| Formula | Symmetry | System | Theory | Remark | Isotropic hyperfine coupling constant of ¹⁷⁷Hf [MHz] | Axial part (A∥ − A$_{iso}$)/2 of the ¹⁷⁷Hf hyperfine tensor [MHz] |
|---|---|---|---|---|---|---|
| monoclinic HfO2 | P21/c | F on O's site next to Sc on Hf's site, charge -1, spin 1/2, on the O site with 3 Hf at a mean 2.08 Å, about C1 symmetry, nucleus: Hf with 7 O at 2.04 to 2.26 Å, 5.67 Å from the atom with the most spin | r2SCAN on HSE06 geometries | hardly checked against measurements for such a metal; the orbital term is left out, and may be large; the isotropic part lacks core polarization | 16.0 | -0.43 |